Calculated properties

hexagonal Ca3CuAl3Sn2 (space group P-62m); DFT (r2SCAN); density of states within about 0.2 eV of the Fermi level: 0.248 states/eV per atom
Nb5V2 (space group R-3m); HISS; density of states within about 0.2 eV of the Fermi level: 1.071 states/eV per atom
orthorhombic Ti5Ru (space group Cmmm); optB86b-vdW; density of states within about 0.2 eV of the Fermi level: 1.281 states/eV per atom
cubic Cr3Si (space group Pm-3n), under biaxial strain of -3.6% in the (110) plane, other dimensions fixed; DFT-PBEsol; density of states within about 0.2 eV of the Fermi level: 0.597 states/eV per atom; energy relative to the unstrained cell: 63.54 meV/atom; mean in-plane stress, positive in tension: -27.77 GPa
rhombohedral Mo2O3 (space group R-3c), +1% uniaxial strain parallel to [11-20]; TASK; density of states within about 0.2 eV of the Fermi level: 0.132 states/eV per atom
cubic Pd2AgZn (space group Fm-3m), at a pressure of 16 GPa; MS2; density of states within about 0.2 eV of the Fermi level: 0.162 states/eV per atom; mean Fermi velocity: 10.66 10⁵ m/s
In4GaSb5 (space group R3m); rVV10; density of states within about 0.2 eV of the Fermi level: 0.047 states/eV per atom
Pt3CuAl2 (space group P4/mmm), on the lattice of Rh3CuAl2; DFT-PBEsol; density of states within about 0.2 eV of the Fermi level: 0.381 states/eV per atom; Drude plasma energy (mean over directions): 6.659 eV; Drude plasma energy (in the basal plane): 6.791 eV; Drude plasma energy (along c): 6.387 eV; resistivity times mean free path, ρλ (mean over directions): 8.680 10⁻¹⁶ Ω m²; resistivity times mean free path, ρλ (in the basal plane): 8.304 10⁻¹⁶ Ω m²
tetragonal CoNiRu4 (space group P4/mmm); TM; density of states within about 0.2 eV of the Fermi level: 1.180 states/eV per atom
hexagonal CaYPd4Mg2 (space group P-6m2); hybrid DFT (HSE06); density of states within about 0.2 eV of the Fermi level: 0.402 states/eV per atom
Mn3N (space group P-6m2); hybrid DFT (HSE06); density of states within about 0.2 eV of the Fermi level: 0.414 states/eV per atom; mean Fermi velocity: 4.479 10⁵ m/s
tetragonal NaBaZr2O6 (space group P4/mmm), using the NaBaNb2O6 cell parameters; BEEF-vdW; density of states within about 0.2 eV of the Fermi level: 0.642 states/eV per atom
MoPt2-type VNi2, under biaxial strain of -2.4% in the (001) plane, other dimensions fixed; r²SCAN-L; density of states within about 0.2 eV of the Fermi level: 0.788 states/eV per atom; mean Fermi velocity: 3.702 10⁵ m/s
tetragonal YPd6Ga (space group P4/mmm); r²SCAN-L; density of states within about 0.2 eV of the Fermi level: 0.656 states/eV per atom
tetragonal CaFe2Si2 (space group I4/mmm), uniaxial strain ∥ [100]: +2%, transverse dimensions constant; HSE12; density of states within about 0.2 eV of the Fermi level: 0.294 states/eV per atom; spin polarisation near the Fermi level: -21.51 %; largest spin moment on one atom: 3.223 μB
NiAuSn (space group I4/mmm), -0.75% uniaxial strain along [100]; DFT (r2SCAN); density of states within about 0.2 eV of the Fermi level: 0.637 states/eV per atom; energy relative to the unstrained cell: 0.311 meV/atom; uniaxial stress, positive in tension: -0.755 GPa
Ir6SiGe (space group I-42m); hybrid DFT (HSE06); density of states within about 0.2 eV of the Fermi level: 0.429 states/eV per atom
tetragonal Cu2Ag (space group P4/nmm), using the Cu2Sn cell parameters; r²SCAN+SOC; density of states within about 0.2 eV of the Fermi level: 0.272 states/eV per atom
trigonal W2CrSi2C5 (space group P3m1), using the W2HfSi2C5 cell parameters; rSCAN; density of states within about 0.2 eV of the Fermi level: 0.356 states/eV per atom; spin polarisation near the Fermi level: -23.51 %; largest spin moment on one atom: 2.296 μB
orthorhombic Nb2Pd3 (space group Immm); DFT-PBEsol; density of states within about 0.2 eV of the Fermi level: 0.705 states/eV per atom; shear modulus (Hill average): 82.40 GPa; Young's modulus (Hill average): 219.4 GPa; Poisson's ratio (Hill average): 0.331; longitudinal speed of sound in a polycrystal: 5.495 km/s; transverse speed of sound in a polycrystal: 2.761 km/s
monoclinic NiBi2 (space group C2/m), +0.8% uniaxial strain parallel to [001]; HISS; density of states within about 0.2 eV of the Fermi level: 0.346 states/eV per atom; energy relative to the unstrained cell: 0.308 meV/atom; uniaxial stress, positive in tension: 0.536 GPa
orthorhombic Ta2ZnAl (space group Amm2), +1% equibiaxial strain in (001); hybrid DFT (HSE06); density of states within about 0.2 eV of the Fermi level: 0.346 states/eV per atom; mean Fermi velocity: 4.738 10⁵ m/s; energy relative to the unstrained cell: 3.518 meV/atom; mean in-plane stress, positive in tension: 3.330 GPa
tetragonal Ca2Ag3La (space group P4/mmm); HSEsol+SOC; density of states within about 0.2 eV of the Fermi level: 0.627 states/eV per atom
V2O (space group P-3m1); DFT-PBEsol; density of states within about 0.2 eV of the Fermi level: 0.694 states/eV per atom; mean Fermi velocity: 2.566 10⁵ m/s
hcp Sn; HISS; density of states within about 0.2 eV of the Fermi level: 0.410 states/eV per atom
Cr3MnAl2 (space group P4mm), on the lattice of Cr3MnGa2; DFT-PBEsol; density of states within about 0.2 eV of the Fermi level: 0.712 states/eV per atom
WRu3Si4 (space group R3), on the lattice of WRu3Ge4; r²SCAN+D3(BJ); density of states within about 0.2 eV of the Fermi level: 0.594 states/eV per atom
orthorhombic CaZnAl (space group Imma); r²SCAN+SOC; density of states within about 0.2 eV of the Fermi level: 0.390 states/eV per atom
trigonal ZrNbAlC (space group P-3m1); r²SCAN+D3(BJ)-ATM; density of states within about 0.2 eV of the Fermi level: 0.329 states/eV per atom
monoclinic InGaAsSb (space group P21/m), using the InGaPSb cell parameters; hybrid DFT (HSE06); density of states within about 0.2 eV of the Fermi level: 0.292 states/eV per atom
TiIr (space group Cmmm), -0.75% biaxial strain in the (001) plane; optB86b-vdW; density of states within about 0.2 eV of the Fermi level: 0.791 states/eV per atom; mean Fermi velocity: 3.628 10⁵ m/s; energy relative to the unstrained cell: 2.438 meV/atom; mean in-plane stress, positive in tension: -3.344 GPa
Ga2AlPBi2 (space group I-4m2); DFT (r2SCAN); density of states within about 0.2 eV of the Fermi level: 0.018 states/eV per atom